First-principles data

[PBEsol] rock-salt OSr, [111] axis strained by -2.4%, remaining dimensions unchanged: calculated bandgap = 3.1 eV [expt.: unstrained OSr (Fm-3m): band gap 5.8 eV]
[PBEsol] Co3Si4V (space group R3, rhombohedral): bulk elastic modulus = 209 GPa
[PBEsol+D3(BJ)] AgAlAu5 (space group P4/mmm, tetragonal) (remark: doubtful: it includes the strain energy of another functional's geometry): enthalpy of formation = -0.1 eV per atom
[r2SCAN] Ca5Se6Sr (space group C2/m, monoclinic) (remark: doubtful): electron band mass = 0.40 mₑ
[PBEsol] Ag4HfSTe3 (space group Cm, monoclinic): enthalpy of formation = -0.3 eV per atom
[mTASK] CaNPt (space group P4_2/mmc, tetragonal): calculated bandgap = 0.0 eV
[r2SCAN+rVV10] MoS2Se4Sn2 (space group P-3m1, trigonal) (remark: doubtful: two programs disagree under rVV10): ρ_calc = 5.492 g/cm^3, nearest-neighbor distance averaged over all atoms = 2.624 Å, cell parameter a = 3.733 Å, unit cell dimension c = 17.87 Å
[MACE-MPA-0+D3(BJ) (machine-learned potential)] Ca3Mg3N4 (space group C2) (remark: doubtful: the cell is unstable against strain in DFT): bulk elastic modulus = 92 GPa
[r2SCAN+D3(BJ)-ATM] As4Ba4HgZn3 (space group P1, triclinic): enthalpy of formation = -0.9 eV per atom
[r2SCAN] CdGeN2 (space group I-42d), +0.8% biaxial strain in the (001) plane: cell parameter a = 4.972 Å, unit cell dimension c = 8.534 Å, ρ_calc = 6.708 g/cm^3, nearest-neighbor distance averaged over all atoms = 1.971 Å, shortest N–neighbor distance in the first coordination shell = 1.867 Å, longest center-to-vertex distance in the N coordination polyhedron = 1.867 Å
[mBEEF] IrO2 (space group P4_2/mnm, tetragonal), ε_biax = -1.2% in the (110) plane: density of states within about 0.2 eV of the Fermi energy = 0.470 states/eV per atom
[PBEsol] Nb4Ru3Mo2 (space group P-3m1): V/N = 16 Å³/atom
[HSE06] TaAu3 (space group P4/mmm): density of states within about 0.2 eV of the Fermi energy = 0.445 states/eV per atom, average vF = 7.602 10⁵ m/s
[r2SCAN] HfSi6TaZr (space group P2, monoclinic), constrained to the HfTaVSi6 lattice: density of states within about 0.2 eV of the Fermi energy = 0.234 states/eV per atom
[r2SCAN] Ca2NiPd (space group Fm-3m, cubic), constrained to the Ca2PtPd lattice: density of states within about 0.2 eV of the Fermi energy = 0.405 states/eV per atom, spin polarization near EF = -21.74 %
[HISS] TaNb3AsBi3 (space group Pmm2), -2.4% uniaxial strain along [010]: V/N = 21 Å³/atom
[HSE06+D3(BJ)] SSe5Zr3 (space group P3m1, trigonal): V/N = 23 Å³/atom
[DD-r2SCANH+SOC] CdZnSi2P4 (space group I-4): calculated bandgap = 2.2 eV
[HSEsol] Mo2Si8TaW (space group Pmmm, orthorhombic): V/N = 13 Å³/atom
[PBEsol] Rb2HfClBr5 (space group I4mm): V/N = 32 Å³/atom
[r2SCAN] Cu2Pd2Sn (space group I4mm, tetragonal): ρ_calc = 10.22 g/cm^3, nearest-neighbor distance averaged over all atoms = 2.651 Å, cell parameter a = 3.248 Å, unit cell dimension c = 14.13 Å, avg. 1NN shell distance (Pd site) = 2.804 Å
[HSE06] B4In2N3P3 (space group C222, orthorhombic): density of states within about 0.4 eV of the Fermi energy = 0.068 states/eV per atom
[HSE06+D3(BJ)] S2SeTe3Zr3 (space group Cm, monoclinic), 6 GPa: V/N = 23 Å³/atom
[HSE06] ScPdNi4 (space group F-43m): density of states within about 0.4 eV of the Fermi energy = 0.698 states/eV per atom
[r2SCAN0] AgNaSe4Y2 (space group P2/m, monoclinic), uniaxial strain ε = -3% along [010]: calculated bandgap = 3.2 eV
[PET-OMAD-S (machine-learned potential)] half-Heusler MgPtSn: enthalpy of formation = -0.7 eV per atom
[r2SCAN] As4In2MgSn (space group I-42m, tetragonal), ε_biax = +0.5% in the (001) plane (remark: without LO-TO splitting): ω_max(Γ) = 287 cm⁻¹
[PBEsol] TeZn (space group P6_422, hexagonal), under +6.75% shear between [0001] and [1-100]: energy relative to the unstrained structure = 11.17 meV/atom, shearing stress (τ) = 2.096 GPa
[LDA] MoP (space group P-6m2), +3% biaxial strain in the (11-20) plane, other dimensions held: density of states within about 0.2 eV of the Fermi energy = 0.408 states/eV per atom, average vF = 6.023 10⁵ m/s, energy relative to the unstrained structure = 46.37 meV/atom, average in-plane normal stress (+ tensile, − compressive) = 16.50 GPa
[GW (G₀W₀@r2SCAN)] Al4C2SSe (space group I-4, tetragonal), under +5.4% shear between [100] and [001]: calculated smallest valence-to-conduction band gap at the same k-point = 2.292 eV
[PBEsol] CuIr (space group P4mm, tetragonal): density of states within about 0.2 eV of the Fermi energy = 0.944 states/eV per atom, arithmetic mean of the Voigt and Reuss shear moduli = 105.2 GPa, E_Hill = 276.4 GPa, single-crystal elastic constant C11 = 426.0 GPa, single-crystal elastic constant C12 = 175.5 GPa, single-crystal elastic constant C13 = 210.6 GPa
[PBEsol] CsN2 (space group I4/mmm), on the lattice of CsO2: density of states within about 0.2 eV of the Fermi energy = 0.559 states/eV per atom, average vF = 4.315 10⁵ m/s, direction-averaged ωp = 3.815 eV, unscreened plasma energy in the basal plane = 3.379 eV, Drude ħω_p (c-axis component) = 4.563 eV, bulk resistivity × MFP, directional mean = 16.73 10⁻¹⁶ Ω m²